Calculated properties

MACE-MPA-0 (machine-learned potential) gives InMn$_{4}$Nb (#216) a longitudinal speed of sound in a polycrystal of 5.396 km/s, a transverse speed of sound in a polycrystal of 2.717 km/s and an elastic Debye temperature of 380.4 K. PET-OMAD-S (machine-learned potential) predicts that zinc-blende Si$_{0.5}$Ge$_{0.5}$ (#216) (at 6 GPa) has a longitudinal speed of sound in a polycrystal of 6.272 km/s, a transverse speed of sound in a polycrystal of 3.333 km/s and an elastic Debye temperature of 409.7 K. DFT (PBEsol) predicts that NiCoMn$_{2}$Y$_{2}$Ge$_{4}$ (#21) has a longitudinal speed of sound in a polycrystal of 5.187 km/s, a transverse speed of sound in a polycrystal of 2.831 km/s and an elastic Debye temperature of 373.6 K. DFT (PBEsol) predicts that Al$_{2}$ZnAgSr (#44) has a longitudinal speed of sound in a polycrystal of 4.415 km/s, a transverse speed of sound in a polycrystal of 2.333 km/s and an elastic Debye temperature of 281.7 K. DFT (PBEsol) gives Cd$_{3}$BeTe$_{2}$Se$_{2}$ (#35) a longitudinal speed of sound in a polycrystal of 3.649 km/s, a transverse speed of sound in a polycrystal of 1.822 km/s and an elastic Debye temperature of 201.2 K. PET-OMAD-S (machine-learned potential) gives SnInAu (#216) a longitudinal speed of sound in a polycrystal of 2.783 km/s, a transverse speed of sound in a polycrystal of 0.850 km/s and an elastic Debye temperature of 100.0 K. PET-OMat-S (machine-learned potential) gives GaCuY$_{2}$ (#225) a longitudinal speed of sound in a polycrystal of 4.296 km/s, a transverse speed of sound in a polycrystal of 2.337 km/s and an elastic Debye temperature of 276.3 K. PET-OMat-S (machine-learned potential) predicts that ordered Hf$_{0.5}$Zr$_{0.5}$Mn$_{2}$ (#216) has a longitudinal speed of sound in a polycrystal of 4.412 km/s, a transverse speed of sound in a polycrystal of 1.842 km/s and an elastic Debye temperature of 255.8 K. rigid-ion Morse (force field) gives tricalcium silicate (#215) a longitudinal speed of sound in a polycrystal of 6.979 km/s, a transverse speed of sound in a polycrystal of 3.397 km/s and an elastic Debye temperature of 471.9 K. DFT (PBEsol) predicts that W$_{3}$Mo$_{3}$Nb$_{4}$Ta$_{2}$ (#8) has a longitudinal speed of sound in a polycrystal of 5.194 km/s, a transverse speed of sound in a polycrystal of 2.518 km/s and an elastic Debye temperature of 331.8 K. DFT (PBEsol) gives ordered Ta$_{0.5}$Nb$_{0.5}$N (#38) a longitudinal speed of sound in a polycrystal of 7.344 km/s, a transverse speed of sound in a polycrystal of 4.294 km/s and an elastic Debye temperature of 648.7 K. DFT (PBEsol) gives AuMn$_{2}$Ge (#123) a longitudinal speed of sound in a polycrystal of 4.582 km/s, a transverse speed of sound in a polycrystal of 2.365 km/s and an elastic Debye temperature of 328.2 K.